First-principles data

Calculations on a Zn atom (bonded to 4 O; 3.93 Å from the defect) at an O vacancy holding two H (charge +2; as one H on metal and a hydroxyl; the missing O was bonded to 3 In and 1 Zn; nearest metals In at 2.1 Å, In at 2.1 Å, In at 2.6 Å, Zn at 2.7 Å and Ga at 3.2 Å) in amorphous InGaZnO4 (cooled at 3 K/ps) with LAK on r2SCAN geometries (remark: such values missed their lab check; a learned potential made the glass; the sign means little, as η is near 1) yield a quadrupole coupling C_Q of ⁶⁷Zn of -21.4 MHz.

Calculations on trimethyl(pyrrolidino)silane adsorbed on bare Cu2O(111) (coverage 0.81 per nm², intact) with r2SCAN+rVV10 yield a net Bader charge on the adsorbate of 0.09 e and a vacuum level shift on adsorption of -1.14 eV.

Calculations on the gas-phase oxygen transfer Ru(tmm)(CO)2 + N2O → RuO(tmm)(CO)2 + N2 (tmm: trimethylenemethane) with transition-state theory with Eckart tunneling on r2SCAN-D4//ωB97X-D3(BJ) (remark: the same calculation in ωB97M-V missed its lab check on rates; needs a change of spin, so may be far slower) yield a log10 of the rate constant in cm³ molecule⁻¹ s⁻¹ (100 °C, singlet path, high-pressure limit) of -27.5, a log10 of the rate constant in cm³ molecule⁻¹ s⁻¹ (200 °C, singlet path, high-pressure limit) of -24.4, a log10 of the rate constant in cm³ molecule⁻¹ s⁻¹ (300 °C, singlet path, high-pressure limit) of -22.3 and a log10 of the rate constant in cm³ molecule⁻¹ s⁻¹ (400 °C, singlet path, high-pressure limit) of -20.8.

Calculations on SiCl3 adsorbed on the hydroxylated (0001) surface of α-Al2O3, with 15.3 bridging OH groups per nm² (coverage 0.73 per nm², intact) with ωB97M-V//r2SCAN+rVV10 (remark: not checked against measurements; a bond of the surface opens) yield an adsorption energy (negative if bound) of -1.02 eV.

With r2SCAN-D4//ωB97X-D3(BJ), we obtain for the gas-phase dissociative electron attachment e⁻ + MoCl2(NMe2) → MoCl2⁻ + NMe2 (remark: not checked against measurements) a thermochemical threshold energy at 0 K of 0.95 eV.

Calculations on a 1T-HfS2-monolayer-supported Ni2 cluster (unreacted with the surface) with r2SCAN+rVV10 (remark: this method missed its lab check) yield an energy of the heaped or upright form less the flat-lying form of 2.71 eV.

With ωB97M(2)//PBE0-D3(BJ), we obtain for the gas-phase reaction Co(CO)2(NO)(CNMe) → Co(CO)(NO)(CNMe) + CO (CNMe: methyl isocyanide) (remark: this method missed its lab check; the functionals disagree widely; far from the other functionals) a bond dissociation enthalpy at 298 K of 254.8 kJ/mol.

Calculations on Ru on In's site in wurtzite InN (space group P63mc) with r2SCAN with HSE06 band edges (remark: an unsure finite-size correction; this method missed its lab check on levels) yield a zero phonon line (hole capture at charge +2) of 0.52 eV, a relaxation energy (hole capture at charge +2) of 0.25 eV, a mean phonon energy (hole capture at charge +2) of 68 meV, a lower bound on the Huang Rhys factor (hole capture at charge +2) of 3.6 and a classical barrier to nonradiative capture (hole capture at charge +2) of 0.08 eV.

With transition-state theory on r2SCAN+rVV10, we obtain for the reaction OH* + FC6H4NH2 → C6H5FN* + H2O on amorphous SiO2 surface bearing 4.1 OH groups per nm² (1.45 nm² cell, gas at 10 Pa) (remark: this method missed its lab check on sticking probabilities; one patch of a glass that a learned potential made; the slab has a lower form) a Arrhenius activation energy of the reaction from the adsorbed state (250 °C) of 1.57 eV, a log10 of the prefactor of the reaction from the adsorbed state in s⁻¹ (250 °C) of 12.7, a log10 of the rate constant of the reaction from the adsorbed state in s⁻¹ (250 °C) of -2.5, a log10 of the reverse rate constant in s⁻¹ (250 °C) of 3.9 and a log10 of the reaction probability per collision (250 °C) of -10.7.

Calculations on an O atom (bonded to 4 In at 2.15 to 2.23 Å) in amorphous oxide of In and Ga in the atomic ratio 1:1 (defect-free, quenched sample 3) with r2SCAN meta-GGA (remark: such values missed their lab check; a learned potential made the glass) yield a quadrupole coupling C_Q of ¹⁷O of -2.35 MHz and a field-gradient asymmetry η of 0.18.

Calculations on a single W atom adsorbed on monolayer WS2 (unreacted with the surface) with HSE06+D3(BJ)//r2SCAN+rVV10 (remark: the same calculation in r2SCAN+rVV10 missed its lab check) yield a binding energy against the free atom (positive if bound) of 1.57 eV.

Calculations on a peroxide O-O bond arising from self-trapping of holes (net charge +2) in amorphous In-Ga-Zn-O with [In]:[Ga]:[Zn] = 3:1:2 (on atoms within a few Å of an O site at the top of the valence band, originally bonded to Zn at 1.93 Å, Zn at 1.95 Å, Zn at 2.12 Å, In at 2.22 Å) with r2SCAN meta-GGA (remark: a learned potential made the glass; not checked against measurements, and a related check on crystals missed; a single hole may be bound too weakly; one site in one model; the holes would rather be in the valence band) yield a transition level below conduction band (+2/+1) of 1.34 eV and a transition level above valence band (+2/+1) of -0.24 eV.

With RPBE at r2SCAN's lattice, we obtain for the H interstitial paired with the H interstitial (H_i–H_i) in monoclinic Ga2O3 (charge 0, Cs symmetry) (remark: the structure may be metastable in r2SCAN) a bond length H-H (at the defect) of 0.741 Å.

Calculations on a Nb dopant on a Hf site (Nb_Hf) in hafnon (HfSiO4) with r2SCAN meta-GGA yield a Bader charge of the Nb atom (defect charge +1) of 2.96 e, a Bader charge of the Nb atom (defect charge 0) of 2.60 e and a Bader charge of the Nb atom (defect charge -1) of 2.15 e.

With r2SCAN+rVV10, we obtain for a surface Cu atom (bonded to 9 Cu, and to F of the adsorbate; 0.1 Å above the adsorbate-free surface's top heavy atom; one of 6 alike) beside intact adsorbed IF5 on bare Cu(111) (coverage 1.14 per nm²) (remark: partly dissociated, with a bond stretched by over 18%) a shortest bond length Cu-Cu of 2.48 Å, a longest bond length Cu-Cu of 2.60 Å and a bond length Cu-F (to the adsorbate) of 2.12 Å.

Calculations on the Li interstitial (Li_i) in molybdenite (MoS2) (space group P63/mmc, hexagonal) with r2SCAN+rVV10 with HSE06 band edges + a hydrogenic model with r2SCAN's band mass (remark: a lower state may be missing) yield a transition level above valence band (+1/0) of 1.39 eV and a transition level below conduction band (+1/0) of 0.09 eV.